Formula; Case; Theory; Remark; log10(R_Ru(0001)/R_ZrO2) for uptake at 150 °C; log10(R_Ru(0001)/R_ZrO2) for uptake at 250 °C; log10(R_Ru(0001)/R_ZrO2) for uptake at 350 °C
bare Ru(0001) vs. hydroxylated m-ZrO2(-111), σ(μ-OH) = 4.5 nm⁻²; initial uptake of dicarbonyl(cyclopentadienyl)(ethyl)ruthenium with no inhibitor, precursor partial pressure 10 Pa; transition-state theory on r2SCAN+rVV10 (no better than guessing on published processes); "this method missed its lab check on sticking probabilities; first steps on ideal surfaces, not a film's selectivity; this approach missed its lab check on selectivity; uptake on Ru(0001) may be too high"; 14.4; 11.7; 9.9